Computed values

crystal; symmetry; functional; remark; result
orthorhombic Y₆Rh₂Al₅InGe₄; Amm2; r2SCAN meta-GGA; -; formation enthalpy -0.95 eV/atom
monoclinic Ga₄Al₂N₅P; Cm; LAK; -; "strong-absorption edge at α = 10 × 10⁴ cm⁻¹ 4.071 eV; spectral reflectance at 589 nm 17.78 %; real refractive index (589 nm) 2.458; Im(ñ) at 589 nm 0.008; real refractive index (193 nm) 2.919; Im(ñ) at 193 nm 1.269"
Fe2NiSn3; Cmmm; DFT (PBEsol); without LO-TO splitting; ω_max(Γ) 269 cm-1
orthorhombic Cu₂SnO₂Te; Imm2; DFT (PBEsol); doubtful: it relaxed to a cell whose proportions differ from the given one's by over 8%; electronic DOS in a window of about ±0.2 eV centered on the Fermi energy 0.730 states/eV per atom